Task: estimate the r2SCAN+rVV10 result for the alpha-PbO2-type polymorph of TiO2 with 1 gallium and 1 phosphorus co-substituted for titanium in every 8 formula units (space group C2, fully optimized lattice, most stable atomic arrangement found) (remark: not checked against measurements; the α-PbO2-type cell's phonons weren't tested).
Answer: average length of the bonds to titanium 1.935 Å, ECoN(Ti) 5.6, average length of the bonds to gallium 1.985 Å, ECoN(Ga) 5.8, average length of the bonds to phosphorus 1.722 Å and ECoN(P) 5.7

Q: What does r2SCAN+rVV10 give for lead-doped TiO2 anatase with interstitial hydrogen (1 Pb in place of Ti and 2 H_int in 16 formula units) (space group C2, fully optimized lattice, most stable atomic arrangement found) (remark: not checked against measurements)?
A: The average length of the bonds to titanium is 1.940 Å, the ECoN(Ti) is 5.7, the average length of the bonds to lead is 2.417 Å, the ECoN(Pb) is 6, the average length of the bonds to hydrogen is 0.970 Å and the ECoN(H) is 1.

Q: What does r2SCAN+rVV10 give for rutile TiO2 with 1 B_Ti and 1 H_i per 16-f.u. cell (space group P1, fully optimized lattice, most stable atomic arrangement found) (remark: not checked against measurements; the rutile cell can't hold a distortion that may lower it)?
A: The average length of the bonds to titanium is 1.948 Å, the shortest Ti–X bond (X = any bonded atom) is 1.762 Å, the ECoN(Ti) is 5.8, the maximum displacement d_max of Ti from its ideal site is 0.21 Å, the average length of the bonds to boron is 1.390 Å and the shortest B–X bond (X = any bonded atom) is 1.378 Å.